{"compound": "double perovskite Ca2MnWO6", "method": "r2SCAN+U", "cell volume per atom [A^3/atom]": 12}
{"compound": "MnCo2", "space_group": "Cmcm", "method": "r2SCAN", "cell volume per atom [A^3/atom]": 12}
{"compound": "BeS0.892Se0.108", "space_group": "F-43m, no. 216", "system": "substitutionally disordered alloy", "method": "r2SCAN", "cell volume per atom [A^3/atom]": 15}
{"compound": "Cu2Zn0.5Fe0.5GeSe4", "space_group": "I-42m", "system": "random alloy", "method": "r2SCAN", "cell volume per atom [A^3/atom]": 22}